Calculated properties

| Crystal | Symmetry | System | Theory | Calculated band gap [eV] | lab value |
|---|---|---|---|---|---|
| HfNb2In | P4/mmm | - | HSE06 | 0.00 | - |
| CdSe | P42/mnm | +4.5% biaxial strain in the (100) plane | LAK | 1.20 | unstrained CdSe (phase not stated): band gap = 1.74 eV (bulk material) |
| indium monochloride (InCl) | Fm-3m | - | HSE06 | 2.19 | - |
| Pd3In2Sn3 | R-3m | - | HSE06 | 0.00 | - |
| SnPb2TeO4Br2 | Amm2 | +2.4% biaxial strain parallel to (100), zero out-of-plane strain | PBEsol | 1.23 | - |
| Sc3TiP2 | P6_3/mmc | pressure: 6 GPa | r2SCAN | 0.00 | - |
| GaAlSe3 | Cmc21 | - | HSE06+D3(BJ) | 1.76 | - |
| Mg2Sc2O5 | P6_3/mmc | under uniaxial strain of -1.5% in the [1-100] direction | r2SCANh | 4.25 | - |
| Ca5Au2 | C2/c | - | r2SCAN | 0.00 | - |
| NbW3Se6Te2 | P-6m2 | - | HSE06+D3(BJ) | 0.00 | - |
| CaAgTeF | P4/nmm | - | WC | 1.23 | - |
| Sn2ZrS3Te3 | P3m1 | +1.6% uniaxial strain along [11-20] | r2SCAN+rVV10 | 0.00 | - |